DFT results

With BEEF-vdW, we obtain for Hf3Zr5N8 (P3m1) (remark: doubtful: it includes the strain energy of another functional's geometry) an energy of formation of -1.65 eV per atom.
With r²SCAN, we obtain for Cr₄Ni (001) (Fmmm, orthorhombic) (9.9 Å film) a surface energy of 3.57 J/m².